- the aqueous cleavage of the Si-P bond of SiH2(OH)-PH2 (a cluster model of phosphorus-doped silicon) by HF with H3O⁺, 3 further explicit waters, etchant at 1 mol/L, its parts already together, associative path: r2SCAN-D4/SMD//B3LYP-D4 (remark: this method missed its lab check; no saddle was found, so a constrained structure stands in for it; in ωB97M-V/SMD it lies below a neighboring minimum, so is no barrier from that side) Gibbs energy of the third transition state relative to the separated reactants (Si-O forms, 25 °C) 11.7 kJ/mol
- hydrolytic cleavage of the silicon–oxygen bond of the SiO2 model compound Si(OH)2F-OSiH3 by H2O in an aqueous medium, 1 additional explicit water molecule(s), neat water, associative pathway: ωB97M-V/SMD//B3LYP-D4 (remark: this method missed its lab check; in ωB97M-V/SMD it lies below a neighboring minimum, so is no barrier from that side) Gibbs energy of the third transition state relative to the separated reactants (Si-O breaks, 25 °C) 50.4 kJ/mol